Computed values

Li2CoO2 (P-3m1, No. 164) was studied in r²SCAN+U, where its largest atomic moment equals 2.63 μB, its magnetisation equals 0.00 T and its lead of parallel spins over the best other order equals -1 meV per magnetic atom.